Calculated properties

Task: estimate the HSE06 hybrid DFT result for InNbO4 (space group P2/c).
Answer: calculated largest gap near EF 4.866 eV and calculated occupied-unoccupied gap 4.866 eV

Q: What does DFT-LDA give for ScBiSb2Se6 (space group Cm)?
A: The cell volume per atom is 25.5 Å³ per atom.

Q: What does r2SCAN meta-GGA give for the SrCo2PAs (100) surface (space group I4mm) (7.6 Å thick film) (remark: doubtful)?
A: The spin polarisation near the Fermi level is -29.11 %.

Q: What does HSE06 hybrid DFT give for the (110) surface of Co2Ge3O8 (space group C2/m) (14.7 Å film)?
A: The valence band maximum below the vacuum level is 7.57 eV.

Q: What does HSE12 give for P at the Sn position (site 1 of 5) in ordered Sn0.3125Ge0.6875 (space group Cm) (on 1 of 15 sublattice sites)?
A: The DOS within ~0.4 eV of EF is 0.092 states/eV per atom.

Task: estimate the MACE-MPA-0 (machine-learned potential) result for Bi at the Sb position in Sr3SbBr3 (space group Pm-3m) (on 1 of 4 sublattice sites).
Answer: ΔE_sub 0.46 eV

Task: estimate the PET-OMAD-S (machine-learned potential) result for LaIrZn (space group Pnma).
Answer: bulk modulus 101 GPa

Q: What does HSE06 hybrid DFT give for a neutral C monovacancy in CsCuC2 (space group P42/mmc) (32-atom supercell) (remark: doubtful: differences from other cells or methods may come from unequal k-meshes, smearings or other settings)?
A: The largest on-site spin moment is 1.065 μ_B.

Task: estimate the GFN1-xTB (tight binding) result for Ge2C (space group I-4m2) (remark: doubtful: the average over energy may be far from the value at the Fermi level itself, and can even change the other way).
Answer: DOS within ~0.4 eV of EF 0.073 states/eV per atom

Q: What does HISS give for the Ti2AlC (11-20) surface (space group R3m) (4.5 Å thick film)?
A: The electron work function is 3.50 eV.

Q: What does DFT-LDA give for Au at the Rh position in ZrRhP (space group Pnma) (on 1 of 8 sublattice sites)?
A: The DOS within ~0.4 eV of EF is 0.417 states/eV per atom.

Task: estimate the r2SCAN meta-GGA result for Li2HgBr4 (space group I-4).
Answer: E_f -1.32 eV atom⁻¹

Task: estimate the r2SCAN meta-GGA result for the Pt2Au3 (10-11) surface (space group R-3m) (9.8 Å thick film).
Answer: mean nearest-neighbor separation 2.750 Å, film thickness measured between the outermost atomic centers 8.438 Å and minimum distance between any two atoms 2.656 Å

Task: estimate the GGA-PBEsol result for Zn at the Al position in FeAlSi (space group I4mm) (on 1 of 9 sublattice sites).
Answer: unit-cell edge length a 3.027 Å, length of lattice vector c 7.805 Å, ⟨d⟩ from the doped site to its 10 NNs 2.549 Å and relative change in volume per atom -0.532 %

Q: What does r2SCAN meta-GGA give for As substituting for Te (site 2 of 2) in Ge4SeTe3 (space group Cm) (1 in 9)?
A: The unit-cell edge length a is 11.93 Å, the b-axis lattice constant is 8.076 Å, the length of lattice vector c is 4.353 Å, the ⟨d⟩ from the doped site to its 6 NNs is 2.834 Å and the relative change in volume per atom is -3.125 %.

Task: estimate the PBEsol+D3(BJ) result for the MgZnGa (11-20) surface (space group P-6m2) (10.8 Å thick film).
Answer: electron work function 4.25 eV